Simulation summary

At the PET-MAD-S 1.6 (machine-learned potential) level, the indium gallium antimonide InGaSb2 (P3m1) shows a second-order elastic constant C44 of 20.16 GPa, a Poisson's ratio (Hill) of 0.266, an empirically estimated Vickers hardness of 3.718 GPa, a longitudinal wave velocity of the polycrystalline aggregate of 3.729 km/s, a transverse acoustic velocity v_T in polycrystalline form of 2.105 km/s and an elastic Debye temperature θ_D of 219.6 K.
According to PET-OMAD-S (machine-learned potential), Zr3CP (R3c) has a second-order elastic constant C44 of 90.40 GPa and a maximum zone-centre phonon frequency ω_max of the modelled cell of 521.7 cm⁻¹.
According to PBE+D3(BJ), CuPt-ordered AlInP2 has a second-order elastic constant C44 of 33.36 GPa.
According to SevenNet-0 (machine-learned potential), LaGe2NbO8 (I-4m2) has a second-order elastic constant C44 of 35.09 GPa, a maximum zone-centre phonon frequency ω_max of the modelled cell of 812.2 cm⁻¹, a Poisson's ratio (Hill) of 0.360, a longitudinal wave velocity of the polycrystalline aggregate of 6.462 km/s, a transverse acoustic velocity v_T in polycrystalline form of 3.018 km/s and an elastic Debye temperature θ_D of 428.9 K.